Calculated properties

ωB97M-V//ωB97X-D3(BJ) predicts that the reactant complex of the gas-phase reaction Al(CH3CH(CH3)O)(CH3)2 + HOSiH2OSiH2OH → Al(OSiH2OSiH2OH)(CH3CH(CH3)O)(CH3) + CH4 (singlet; path: direct proton transfer from the second OH; second reactant: a molecular model of a pair of neighbouring silanols; surface modeled: silica) (remark: not checked against measurements) has an enthalpy relative to the separated reactants at 298 K of -121.6 kJ mol⁻¹.

RPBE gives the bcc Mo(110) / Ti-terminated Mn5Si3-type Ti5Si3(10-10) junction (listed from the bottom up, matched at 11:2 surface cells, strained by up to 1.1%, each crystal's close-packed rows turned from the last one's by 8°) (remark: the same calculation in r2SCAN missed its lab check; an idealized interface) a work of adhesion between lower Mo and upper Ti$_{5}$Si$_{3}$ of 3.62 J/m^2.

r²SCAN gives N$_{i}$-Ti$_{Hf}$ in m-HfO$_{2}$ (charge -1, at a 3-fold site of O, C1 symmetry, atom: the defect's N, with 1 O, 1 Ti and 2 Hf as neighbours) (remark: the structure may be metastable in r2SCAN) a largest eigenvalue of the on-site force-constant matrix (all other atoms held fixed) of 30.2 eV/Å², a second-largest eigenvalue of the single-atom Hessian (all other atoms frozen) of 16.1 eV/Å² and a self-force constant along the softest principal axis with the rest of the lattice frozen of 9.90 eV/Å².

B2GP-PLYP-D3(BJ)//ωB97X-D3(BJ) predicts that the gas-phase ion-pair formation e⁻ + SnCl4(OMe2) → SnCl3(OMe2)⁺ + Cl⁻ + e⁻ (remark: not checked against measurements) has a thermochemical threshold E$_{th}$(0 K) of 6.78 eV.

LAK on r2SCAN geometries gives a Ga atom (bonded to 4 O; 3.63 Å from the defect) at interstitial H (charge -1; as H on metal; nearest metals Zn at 1.6 Å, Zn at 1.7 Å, In at 2.7 Å, In at 3.4 Å and Ga at 3.6 Å) in amorphous In-Ga-Zn-O (In:Ga:Zn = 5:1:6) (remark: such values missed their lab check; a learned potential made the glass; usually not the lowest form at this charge; includes a lasting rearrangement of the glass; the sign means little, as η is near 1) a nuclear quadrupole coupling constant C_Q of ⁷¹Ga of -17.2 MHz.

r2SCAN+rVV10 predicts that the reaction O-H* + ZnCl2 → O-ZnCl* + HCl (first ligand exchange) on hydroxylated bixbyite In2O3(111), with 3.4 bridging OH per nm² (1.78 nm² cell) (remark: this method missed its lab check on barriers) has a transition-state energy relative to the adsorbed state of 2.14 eV, a transition-state energy relative to the separated reactants of -0.34 eV, a reverse activation energy from an intermediate of 0.49 eV and a maximum uphill energy along the full pathway through desorption, from any state to any later one of 2.41 eV.

r2SCAN with HSE06 band edges predicts that interstitial Zn in WO3 (space group P21/c) (in the growth that favours it most, with chemical potentials relative to the elements of -1.3 eV for Zn) (remark: a lower state may be missing; not checked against measurements) has a formation energy (charge +2, Fermi level at VBM) of -4.76 eV and a formation energy with the Fermi level at midgap of -1.66 eV.

r²SCAN predicts that an In atom (bonded to 6 O; 3.83 Å from the defect) at an O vacancy (charge +2; the missing O was bonded to 1 In and 3 Zn; nearest metals Zn at 1.9 Å, In at 2.1 Å, Zn at 2.2 Å, Zn at 3.1 Å and Zn at 3.2 Å) in amorphous indium zinc oxide with an atomic In:Zn ratio of 1:1 (remark: not checked against measurements; a learned potential made the glass; without the cell's charged background, about 0.2 eV higher per unit of positive charge; with the core hole its sign may differ) has an initial-state In 1s core-level binding energy shift relative to the In average in the defect-free film of -0.03 eV and an initial-state ΔBE(In 1s) vs. the same atom without the defect of 0.35 eV.